Ni6BGa2 (P-62m) by MACE-MPA-0 (machine-learned potential) → enthalpy of formation -0.32 eV/atom
ScInAl2N4 (I-4), -2.4% [001] uniaxial strain by PBEsol → unit cell dimension a 4.729 Å, length of lattice vector c 8.855 Å, theoretical density 4.525 g cm⁻³, ⟨dNN⟩ 1.955 Å, d_min(N–first shell) 1.899 Å, longest N bond length in the first coordination shell 2.159 Å
Mo3WS4Se4, sheet by HSE06 → computed lowest direct bandgap 2.219 eV
tin(II) telluride (SnTe) (R-3m), lattice fixed to that of GeTe by PET-OMat-S (machine-learned potential) (remark: without LO-TO splitting) → maximum zone-center phonon frequency (no LO-TO splitting) 84 cm^-1; vs experiment: unstrained SnTe (rock salt, Fm-3m): zone-centre TO phonon = 3.2 meV (4 K)